Calculated properties

WS2, 6 layers, stacking sequence AbA/BcB/CaC/AbA/BcB/AbA, sites lettered from the bottom, anions in capitals | optB86b-vdW (remark: not checked against measurements) | interplanar spacing across the van der Waals gap between layers 1 and 2 from the bottom 3.067 angstrom | interplanar spacing across the van der Waals gap between layers 2 and 3 from the bottom 3.066 angstrom | interplanar spacing across the van der Waals gap between layers 3 and 4 from the bottom 3.065 angstrom | interplanar spacing across the van der Waals gap between layers 4 and 5 from the bottom 3.065 angstrom | interplanar spacing across the van der Waals gap between layers 5 and 6 from the bottom 3.067 angstrom
5-layer stack of InSe in AbbA CaaC BccB CaaC AbbA stacking, sites lettered from the bottom, anions in capitals | DFT (LDA) (remark: not checked against measurements) | interplanar spacing across the van der Waals gap between layers 1 and 2 from the bottom 2.869 angstrom | interplanar spacing across the van der Waals gap between layers 2 and 3 from the bottom 2.872 angstrom | interplanar spacing across the van der Waals gap between layers 3 and 4 from the bottom 2.872 angstrom | interplanar spacing across the van der Waals gap between layers 4 and 5 from the bottom 2.869 angstrom